We ran r2SCAN on r2SCAN+rVV10 geometries on a C atom (bonded to O and 2 C; one of 2 alike) of intact adsorbed acetylacetone (enol) on aminated monoclinic HfO₂(001) slab with 3.8 NH₂ and 3.8 OH per nm², both in bridge sites (adsorbed at a surface density of 0.95 × 10¹⁴ per cm²) (remark: the surface is metastable, as it has a lower form; at best metastable, as a reacted form is lower) and found that its ground-state QTAIM charge of C is 0.49 e.
When the aqueous reaction of water with the GeO model cluster Ge(OH)-OGeOH that breaks the Ge–O bond (microsolvated by 3 additional waters, in pure water, associative channel) is calculated with r2SCAN-D4/SMD//B3LYP-D4 (remark: this method missed its lab check; no saddle was found, so a constrained structure stands in for it), the Gibbs free energy of the first transition state (Ge-O bond formation) relative to the separated reactants at 25 °C is 17.3 kJ/mol.